Simulation summary

1. orthorhombic ordered InSe0.5S0.5 in #31: HSE06+D3 lattice parameter a 3.948 angstrom, unit-cell edge length b 16.93 angstrom, c-axis length 6.837 angstrom, theoretical density 4.951 g/cc, average nearest-neighbour interatomic distance 2.550 angstrom, mean spacing of neighbouring layers 8.467 angstrom
2. monoclinic Cu2Li2O6Te in #12: r²SCAN lattice parameter a 5.686 angstrom, unit-cell edge length b 8.591 angstrom, c-axis length 5.357 angstrom
3. tetragonal Ge2W in #139, arsenic substituting for germanium (As_{Ge}), 1 in every 18 substituted: r²SCAN lattice parameter a 3.322 angstrom, c-axis length 8.206 angstrom, ⟨d⟩ from the doped site to its 10 NNs 2.730 angstrom, volumetric strain based on volume per atom 0.234 %
4. monoclinic GaIn5P6 in #6: HSE06 lattice parameter a 7.143 angstrom, unit-cell edge length b 4.117 angstrom, c-axis length 10.10 angstrom, theoretical density 4.640 g/cc, average nearest-neighbour interatomic distance 2.490 angstrom, average bond length from Ga to its 4 closest atoms 2.422 angstrom
5. tetragonal Ba2GaNbO6 in #123: r²SCAN lattice parameter a 4.030 angstrom, c-axis length 8.176 angstrom
6. tetragonal Br2ClIn2K in #139: r²SCAN lattice parameter a 4.618 angstrom, c-axis length 19.67 angstrom
7. hexagonal HfMgPd2 in #194, gold substituting for palladium (Au_{Pd}), 1 in every 16 substituted: r²SCAN lattice parameter a 4.382 angstrom, c-axis length 8.510 angstrom, ⟨d⟩ from the doped site to its 11 NNs 2.849 angstrom, volumetric strain based on volume per atom 0.503 %
8. 4H-NbSe2, zirconium substituting for niobium (Zr_{Nb}) (site 3 of 3), 1 in every 12 substituted: r²SCAN+D3(BJ) lattice parameter a 3.480 angstrom, c-axis length 25.35 angstrom, ⟨d⟩ from the doped site to its 6 NNs 2.678 angstrom, volumetric strain based on volume per atom 1.186 %
9. Co2NiCuAl4 in Pmm2: r²SCAN lattice parameter a 2.826 angstrom, unit-cell edge length b 4.070 angstrom, c-axis length 8.179 angstrom
10. Ba3In2O5Se in P4/mmm, Bi substituting for Se, 1 in 4: r²SCAN lattice parameter a 4.240 angstrom, c-axis length 11.83 angstrom, ⟨d⟩ from the doped site to its 22 NNs 3.925 angstrom, volumetric strain based on volume per atom 1.830 %
11. tetragonal AuCHf2V in #123: r²SCAN lattice parameter a 4.459 angstrom, c-axis length 4.007 angstrom
12. triclinic C3N6Y2 in #2, palladium substituting for yttrium (Pd_{Y}), 1 in every 6 substituted: r²SCAN lattice parameter a 3.727 angstrom, unit-cell edge length b 5.232 angstrom, c-axis length 7.426 angstrom, ⟨d⟩ from the doped site to its 7 NNs 2.348 angstrom, volumetric strain based on volume per atom -1.083 %
13. Ge5Se6 in C2/m: GGA-PBEsol lattice parameter a 6.608 angstrom, unit-cell edge length b 11.52 angstrom, c-axis length 6.685 angstrom
14. orthorhombic AsCoMg in #62: GGA-PBEsol lattice parameter a 6.395 angstrom, unit-cell edge length b 3.934 angstrom, c-axis length 6.827 angstrom
15. V2GaC in P63/mmc, Pb substituting for Ga, 1 in 8: r²SCAN lattice parameter a 2.943 angstrom, c-axis length 12.84 angstrom, ⟨d⟩ from the doped site to its 12 NNs 2.859 angstrom, volumetric strain based on volume per atom 2.296 %
16. tetragonal Mg2NaP2Rb in #99, arsenic substituting for phosphorus (As_{P}) (site 2 of 2), x_As = 12.5%: HSE06 lattice parameter a 4.385 angstrom, c-axis length 7.930 angstrom, ⟨d⟩ from the doped site to its 4 NNs 2.668 angstrom, volumetric strain based on volume per atom 0.687 %
17. trigonal Cd4Se7TeZn4 in #156, antimony substituting for selenium (Sb_{Se}) (site 7 of 7), x_Sb = 4.76%: r²SCAN lattice parameter a 4.187 angstrom, c-axis length 28.07 angstrom, ⟨d⟩ from the doped site to its 4 NNs 2.631 angstrom, volumetric strain based on volume per atom 0.644 %
18. tetragonal HfMgZr6 in #123, titanium substituting for zirconium (Ti_{Zr}) (next to 4 Hf and 8 Zr), 1 in every 24 substituted: r²SCAN lattice parameter a 4.493 angstrom, c-axis length 8.988 angstrom, ⟨d⟩ from the doped site to its 12 NNs 3.124 angstrom, volumetric strain based on volume per atom -0.891 %
19. rhombohedral Mg2STe6Zn5 in #160: r²SCAN lattice parameter a 4.317 angstrom, c-axis length 74.36 angstrom
20. Y2Sc3InN6 in P2/m: r²SCAN lattice parameter a 5.738 angstrom, unit-cell edge length b 3.307 angstrom, c-axis length 8.041 angstrom
21. chalcopyrite MgP2Si, molybdenum substituting for magnesium (Mo_{Mg}), x_Mo = 25%: r²SCAN lattice parameter a 5.575 angstrom, c-axis length 10.58 angstrom, ⟨d⟩ from the doped site to its 4 NNs 2.370 angstrom, volumetric strain based on volume per atom -1.477 %
22. rhombohedral F6InLi2Na in #146: r²SCAN lattice parameter a 5.288 angstrom, c-axis length 14.34 angstrom
23. epsilon-Co3N, fluorine substituting for nitrogen (F_{N}), 1 in every 6 substituted: GGA-PBEsol lattice parameter a 4.574 angstrom, c-axis length 4.233 angstrom, ⟨d⟩ from the doped site to its 6 NNs 2.093 angstrom, volumetric strain based on volume per atom 3.959 %
24. tetragonal CuPt12Rh3 in #123, iron substituting for platinum (Fe_{Pt}) (site 3 of 5), x_Fe = 8.33%: GGA-PBEsol lattice parameter a 3.861 angstrom, c-axis length 15.41 angstrom, ⟨d⟩ from the doped site to its 12 NNs 2.696 angstrom, volumetric strain based on volume per atom -1.188 %
25. monoclinic CsF2Tl in #12: HSE06 lattice parameter a 13.41 angstrom, unit-cell edge length b 5.626 angstrom, c-axis length 6.277 angstrom, theoretical density 5.912 g/cc, average nearest-neighbour interatomic distance 2.539 angstrom, lattice angle β of the conventional cell 117.1 °
26. orthorhombic LaN4NiZr2 in #63: r²SCAN lattice parameter a 3.285 angstrom, unit-cell edge length b 11.10 angstrom, c-axis length 11.15 angstrom
27. Mo4S2Se5Te in Pm, Nb substituting for Mo (next to 2 S, 3 Se and 1 Te), 1 in 16: r²SCAN+D3(BJ) lattice parameter a 5.728 angstrom, unit-cell edge length b 3.311 angstrom, c-axis length 12.96 angstrom, ⟨d⟩ from the doped site to its 6 NNs 2.559 angstrom, volumetric strain based on volume per atom 0.025 %
28. tetragonal GaInLi2Te4 in #82: r²SCAN lattice parameter a 6.432 angstrom, c-axis length 12.27 angstrom
29. tetragonal AuSi2SrZn in #119: r²SCAN lattice parameter a 4.314 angstrom, c-axis length 10.35 angstrom, theoretical density 7.003 g/cc, average nearest-neighbour interatomic distance 2.636 angstrom, shortest interatomic distance d_min 2.383 angstrom
30. monoclinic GaO3Y in #15, nitrogen substituting for oxygen (N_{O}) (site 1 of 3), 1 in every 24 substituted: HSE06 lattice parameter a 10.18 angstrom, unit-cell edge length b 9.538 angstrom, c-axis length 5.635 angstrom, mean dopant–nearest-neighbour distance 1.881 angstrom, volumetric strain based on volume per atom 0.516 %
31. TiTa2Si2 in P4/mbm, Al substituting for Si, 1 in 12: r²SCAN lattice parameter a 6.649 angstrom, c-axis length 3.492 angstrom, ⟨d⟩ from the doped site to its 9 NNs 2.633 angstrom, volumetric strain based on volume per atom 0.640 %
32. hexagonal Ni3Si2Y in #194: r²SCAN lattice parameter a 3.903 angstrom, c-axis length 12.91 angstrom